ωB97M-V/SMD//B3LYP-D4 predicts that the fourth transition state in the aqueous cleavage of the Si-O bond of Si(OH)2F-OH by water (helped by H3PO4) (3 further explicit waters, etchant at 1 mol/L, associative path; at this point: Si-O breaks) has a Si-O Wiberg bond order (bond to the leaving group) of 0.23, an intrinsic atomic orbital (IAO) charge on the Si center of 1.95 e and an intrinsic atomic orbital (IAO) charge of the departing oxygen of -0.74 e.

RPBE on rescaled rev-vdW-DF2 geometries predicts that outward diffusion of O at the Si-terminated ZrSi2(021) surface (axes c < a < b, 1.6 O atoms/nm², from its most stable site up to 2.58 Å deep to that on the surface) (remark: not checked against measurements; a lower route may have been missed) has an overall classical barrier height (ZPE excluded) of 0.88 eV.

r2SCAN+rVV10 predicts that a surface Hf atom (bonded to 6 O; 1.5 Å below the adsorbate-free surface's top heavy atom) beside reacted Zr(NMe2)4 (turned into C8H26N4Zr (with H2 from the slab, on O)) on hydroxylated monoclinic HfO₂(001) surface (7.6 bridging OH/nm²) (0.95 nm⁻² coverage) (remark: other products may be lower) has a length of the shortest hafnium–oxygen bond of 1.99 Å and a maximum Hf–O bond length of 2.38 Å.

transition-state theory on rev-vdW-DF2//r2SCAN+rVV10 gives the etch step (*Ge)(*Si)(*SiF)GeF + HF(g) → (*Si)(*SiF)GeF2 + *GeH (HF breaking the Ge-Ge back bond) on (2×1)-reconstructed Si₀.₅Ge₀.₅(100) surface with each dimer atom terminated by one fluorine atom (reacting Ge with initial Ge–F 1.75 Å, Ge–Si 2.40 and 2.47 Å and Ge–Ge 2.43 Å, 2.43 Å bond cleaved, 1.22 nm² supercell) (remark: r2SCAN+rVV10 missed its lab check on barriers; one random arrangement of the alloy) a log10 of the reaction rate per free site in s⁻¹ from the gas phase at 1 Torr and 25 °C of -15.8, a log10 of the reaction rate per free site in s⁻¹ from the gas phase at 1 Torr and 250 °C of -7.8, a log10 of the reaction rate per free site in s⁻¹ from the gas phase at 1 Torr and 600 °C of -3.4, a log₁₀ of the surface reaction rate constant k (s⁻¹) from the adsorbed state at 25 °C of -13.5, a log₁₀ of the surface reaction rate constant k (s⁻¹) from the adsorbed state at 250 °C of -2.4 and a log₁₀ of the surface reaction rate constant k (s⁻¹) from the adsorbed state at 600 °C of 3.6.

harmonic transition-state theory on optB88-vdW//rev-vdW-DF2 gives the BF(a) → B(a) + F(a) dissociation step on the Ir(100) facet (remark: the same calculation in rev-vdW-DF2 missed its lab check on barriers) a log10 of the forward rate constant in s⁻¹ at 200 °C of -7.9, a log10 of the forward rate constant in s⁻¹ at 300 °C of -4.3, a log10 of the forward rate constant in s⁻¹ at 400 °C of -1.8 and a log10 k_b (s⁻¹ per site, unit coverages) at 300 °C of 6.5.

HSE06 on r2SCAN geometries predicts that an O atom (bonded to 3 Ga; 2.67 Å from the defect) at interstitial H (charge -1; as a hydroxyl; nearest metals Ga at 2.2 Å, Ga at 2.2 Å, Zn at 2.4 Å, Ga at 2.9 Å and Ga at 3.1 Å) in amorphous Ga-Zn-O with Ga:Zn = 2:1 (remark: such values missed their lab check; a learned potential made the glass; metals trap two of the electrons) has an oxygen-17 quadrupolar coupling C_Q of 5.90 MHz.

harmonic transition-state theory on optB88-vdW//rev-vdW-DF2 predicts that the reaction Ta(cyclo[CCHCHCHCH])(Cp)* → Ta(Cp)* + cyclo[CCHCHCHCH]* on N-terminated ε-TaN(10-11) (remark: the same calculation in rev-vdW-DF2 missed its lab check on barriers; an adsorbate's ring lies on the surface, and has nearly left its metal; a much lower path may exist) has a log10 of the forward rate constant in s⁻¹ at 200 °C of -3.1, a log10 of the forward rate constant in s⁻¹ at 300 °C of -0.2 and a log10 of the forward rate constant in s⁻¹ at 400 °C of 1.9.

HSE06 predicts that an O-site vacancy next to Sn at the Ga position in monoclinic Ga₂O₃ (on a 6-coordinated Ga (⟨Ga–O⟩ = 2.00 Å) and a 4-coordinated O (⟨O–Ga⟩ = 2.01 Å), M = 1 μB (q = +2) and 0 μB (q = +1), metastable structure at q = +2, +1) (remark: one charge is never the lowest (negative U); the pair isn't bound at some charges) has a double donor level (2+/+) above E_v of 2.50 eV and a double donor level (2+/+) below E_c of 1.71 eV.

PBEsol predicts that grain-boundary N in fcc Cu (Σ7 twist, (111) plane) (area per solute atom of 1.16 nm²) (remark: only its sign in r2SCAN was checked against measurements) has a Δ(2γ_int) per solute atom in the Rice-Wang model, solute at its most stable site on either fracture surface (negative = embrittling) of -0.06 eV.

r2SCAN+rVV10 predicts that the etch step (*Si)2SiBr2 + Br(g) → (*Si)SiBr3 + *Si• (Br• breaking the Si-Si back bond; once the site has reacted with 1 Br2) on Si(100)-(2×1), with one Br on each dimer atom (1.18 nm² cell) (remark: includes the strain of a crowded layer; one ligand starts as a bridge to another atom; other bonds change too) has a length of the newly formed Si-Br bond in the product of 2.23 Å.

r²SCAN gives S at the P position next to N at the P position in zinc blende InP (space group F4̄3m, cubic) (charge +1, atom: S with 4 In at 2.64 to 2.70 Å, part of the defect) a QTAIM atomic charge of S in the ground state of -0.89 e.

HSE06-D3(BJ)//r2SCAN+rVV10 with a ωB97M-V cluster correction predicts that the etch step (*O)2SiF2 + ClF3(g) → (*O)SiF3 + *OClF2 (ClF3 breaking the Si-O back bond) on (0001)-oriented α-quartz (SiO₂) with 9.7 × 10¹⁴ geminal surface hydroxyls per cm² (1.44 nm² surface cell) (remark: r2SCAN+rVV10 missed its lab check on barriers; a lower path may exist) has an activation energy from the adsorbed state of 1.59 eV, an energy of the transition state with respect to the infinitely separated reactants of 1.13 eV, a reverse barrier of 0.43 eV and an overall activation energy (maximum energy increase from any state to any subsequent state) of 1.59 eV.

HSE06 on r2SCAN geometries gives an O atom (bonded to 2 In and 2 Zn at 2.01 to 2.24 Å) in non-crystalline In–Ga–Zn oxide with [In]:[Ga]:[Zn] = 2:1:3 (quenched structure 3, no defects) (remark: such values missed their lab check; a learned potential made the glass) an oxygen-17 quadrupolar coupling C_Q of 3.38 MHz.

HSE06 on r2SCAN+rVV10 geometries gives a free-standing (001) film of 2 cation layers cut from monoclinic (P21/c) Hf0.5Zr0.5O2 (Hf and Zr in alternate planes, with 2 × (O replaced by 2 F) on each face per 27 Å² cell) (remark: not checked against measurements) an absolute vacuum-level difference between the two surfaces of 0.05 eV.

ωB97M-V/SMD//B3LYP-D4 gives the second transition state in the aqueous cleavage of the Si-Si bond of SiH(OH)-SiH2 in the ring SiH(OH)(SiH2)5 (a cluster model of amorphous silicon) by HF (3 further explicit waters, etchant at 1 mol/L, associative path; at this point: Si-Si breaks) a WBI of the Si–Si bond to the leaving group of 0.09, an intrinsic atomic orbital (IAO) charge on the Si center of 1.26 e and an intrinsic atomic orbital (IAO) charge of the departing silicon of -0.33 e.

DD-PBE0 on HSE06 geometries predicts that Ga at the Si position next to Cl at the C position in 4H-SiC (space group P6₃mc, hexagonal) (4H, charge +1, S=1/2, C_h and Si_h sites, nearly Cs-symmetric) has an integrated spin density summed over all C sites of 0.29 electrons, an integrated spin density summed over all Cl sites of 0.02 electrons, an integrated spin density summed over all Ga sites of 0.00 electrons and an integrated spin density summed over all Si sites of 0.69 electrons.